First-principles data

CaAgScS3 (space group #11), strontium at the silver position, in the growth that favours it most; r2SCAN with HSE06 band edges; midgap formation energy 2.96 eV